* Sr4PN3 [Cm]: PBEsol incompressibility 34 GPa
* PtCuS2 [Pmna]: PET-OMAD-S (machine-learned potential) incompressibility 95 GPa
* Sc2SiTe [R3m]: PET-MAD-S 1.6 (machine-learned potential) incompressibility 62 GPa
* Ti6N [Cmmm]: MACE-MPA-0 (machine-learned potential) incompressibility 134 GPa
* Ni4ZnAs3 [P-6m2]: PET-OMat-S (machine-learned potential) incompressibility 127 GPa
* Mg2HgSTe2 [Imm2]: PBEsol incompressibility 43 GPa
* BeMg3S4 [P-43m]: LDA incompressibility 70 GPa
* Sc6As2PSb3 [C2/m]: MACE-MPA-0 (machine-learned potential) incompressibility 74 GPa
* Zr4CN3 [I4/mmm]: PBEsol incompressibility 261 GPa
* RuAl2 [Fddd], at 4 GPa: PBEsol incompressibility 197 GPa
* CsRb3Se2 [P-4m2]: SevenNet-l3i5+D3(BJ) (machine-learned potential) incompressibility 15 GPa
* Ta2VN3 [P-62c]: PET-OMat-S (machine-learned potential) incompressibility 302 GPa